Simulation summary

Mg₂SiGeP₄ [I-4] was studied in DFT-PBEsol, where its energy of formation equals -0.36 eV per atom.
Within DFT-PBEsol, HfSnC₂ [Cm] (remark: doubtful: it includes the strain energy of another functional's geometry) is found to have an energy of formation of 0.29 eV per atom.
TiTaAl₂ [Pmmm] was studied in MACE-MPA-0 (machine-learned potential), where its energy of formation equals -0.34 eV per atom.
Within DFT-PBE, Sc₂Ga₂YN₅ [I-4m2] (remark: doubtful: it includes the strain energy of another functional's geometry) is found to have an energy of formation of -1.06 eV per atom.
Within DFT-PBE, Zr2CN [P4/mmm] is found to have an energy of formation of -1.39 eV per atom.
Within DFT-PBEsol, HfZrSi2O8 [I-4] is found to have an energy of formation of -3.18 eV per atom.
GeSc2Se3S [Imm2] was studied in DFT (LDA) (remark: doubtful: it includes the strain energy of another functional's geometry), where its energy of formation equals -1.28 eV per atom.
A freestanding sheet of SnGeSb₄Se₈ [Cm] (layer count 1) was studied in PET-OMAD-S+D3(BJ) (machine-learned potential), where its energy of formation equals -0.19 eV per atom.
Re₃MoTe₈ [Pm] was studied in r2SCAN+rVV10 (remark: doubtful: it includes the strain energy of another functional's geometry), where its energy of formation equals -0.05 eV per atom.
Within PET-MAD-S 1.6 (machine-learned potential), In₂AlN₃ [Cmc2₁] is found to have an energy of formation of -0.59 eV per atom.
Within rev-vdW-DF2, a sheet of In4TeSeS2 [Cm] (1 layer) is found to have an energy of formation of -0.42 eV per atom.
Within DFT (LDA), Mg4SnSiO8 [F-43m] is found to have an energy of formation of -2.68 eV per atom.
Pt₄Tl₂Bi₃I₃ [Cm] was studied in PET-MAD-S 1.6+D3(BJ) (machine-learned potential), where its energy of formation equals -0.35 eV per atom.
Within DFT-PBE, Ti₆MoWC₂N₂ [C2] is found to have an energy of formation of -0.83 eV per atom.
Measurements on AgO (P21/c) find a formation enthalpy of -0.063 eV/atom (single crystal, 298 K). tetragonal AgO was studied in LAK (remark: doubtful: it includes the strain energy of another functional's geometry), where its energy of formation equals -0.27 eV per atom.
Ti₂MnB₆ [R-3m] was studied in r2SCAN+rVV10 (remark: doubtful), where its energy of formation equals -0.80 eV per atom.
A freestanding sheet of 1T-TaS₂ (layer count 1) was studied in r2SCAN+D3(BJ), where its energy of formation equals -1.15 eV per atom.
Within PET-OMat-S (machine-learned potential), PtNi₃Al₄ [P4/mmm] is found to have an energy of formation of -0.72 eV per atom.
As measured, Sc2O3 (Ia-3) has a formation enthalpy of -1905 kJ/mol. Sc₂O₃ [R-3] was studied in DFT-PBE (remark: doubtful: it includes the strain energy of another functional's geometry), where its energy of formation equals -3.47 eV per atom.
Within DFT-PBE, TaSi₂C₂Sn [P3m1] is found to have an energy of formation of 0.22 eV per atom.
Within PET-OMat-S+D3(BJ) (machine-learned potential), a freestanding sheet of Sn₃S₂Se₄ [C2/m] (layer count 1) is found to have an energy of formation of -0.34 eV per atom.
GaAl₂As₃ [I-4m2] was studied in DFT-PBEsol, where its energy of formation equals -0.39 eV per atom.
PtNiS₂ [R3m] was studied in DFT-PBE (remark: doubtful: it includes the strain energy of another functional's geometry), where its energy of formation equals -0.23 eV per atom.
Within PET-MAD-S 1.6 (machine-learned potential), In₄Ga₂P₃As₃ [Cm] is found to have an energy of formation of -0.39 eV per atom.